First-principles data

formula; space group; method; average volume per atom [A^3/atom]
Fe4Sb4Se3S; P1; DFT (PBEsol); 17.1